Simulation summary

At the PBE level, a (001)-oriented In₂Cd surface in C2/m (22.8 Å thick film) shows a calculated band gap of 0.00 eV.

According to LDA, the (110) surface of double perovskite Cs2AgInF6 in Fm-3m (12.7 Å film) has a calculated band gap of 1.86 eV.